r²SCAN+rVV10 gives the reaction [C5H6O2]H* + Ru(dmpd)2 → [C5H6O2]Ru(dmpd)* + Hdmpd (Ru(dmpd)2 = bis(2,4-dimethylpentadienyl)ruthenium) at a full inhibitor layer of acetylacetone (enol) (bound by Hacac → C5H7O2* + ½ H2; 2.5 per nm²), less one molecule per cell, on clean Ru(0001) (A = 1.57 nm² per cell) (remark: not checked against measurements) a reaction energy from the separated reactants to the adsorbed products of -0.11 eV and a net reaction energy with reactants and products at infinite separation of -0.06 eV.
RPBE//rev-vdW-DF2 gives Cl transfer from Al(N(CH₃)₂)3Cl* to the Al/Co-terminated CoAl(110) surface to give Al(N(CH₃)₂)3* and Cl* (remark: this method puts whole depositions too far uphill) a reaction energy with each species adsorbed separately of -0.93 eV.
rev-vdW-DF2 predicts that the reaction MoO(OH)* → MoO* + OH* on Mo(321) (remark: this method puts whole depositions too far uphill) has a reaction energy with each species adsorbed separately of -0.47 eV.
rev-vdW-DF2 on r²SCAN+rVV10 geometries gives the reaction Si-H + H2 → Si-H + H2 of one molecule with one Si-H bond in a-Si:H with C_H = 10 at.% (simulation cell: H₁₂Si₁₀₈) (for a typical Si–H bond of 1.5 Å, d(Si–H) = 1.50 Å and d(Si–Si) = 2.33, 2.35, 2.48 Å at the attacked Si, departing H coordinated to 1 Si) (remark: the same calculation in r2SCAN+rVV10 missed its lab check on reaction energies; a learned potential made the glass; some cells of the glass have a lower form; an exchange, so it measures only a rearrangement of the glass) an E_products − E_reactants (free molecule and empty glass as reactants, byproduct removed to the gas phase) of 0.00 eV.